Simulation summary

With transition-state theory on ωB97M-V//r²SCAN+rVV10, we obtain for TaCl5 adsorbed on a full inhibitor layer of (dimethylamino)trimethylsilane (bound by SiMe3(NMe2) + H* → SiC3H9* + C2H7N; 2.8 per nm²), less one molecule per cell, on amorphous SiO₂ surface with an OH density of 4.1 nm⁻² (1.45 nm² cell) (remark: not checked against measurements; one patch of a glass that a learned potential made; the slab has a lower form; with estimated vibrations) an activation energy for molecular desorption from the Arrhenius equation at 400 °C of 0.96 eV, a base-10 logarithm of the rate constant for desorption of the intact molecule in s⁻¹ at 250 °C of 8.2, a base-10 logarithm of the rate constant for desorption of the intact molecule in s⁻¹ at 400 °C of 10.3 and a base-10 logarithm of the rate constant for desorption of the intact molecule in s⁻¹ at 550 °C of 11.6.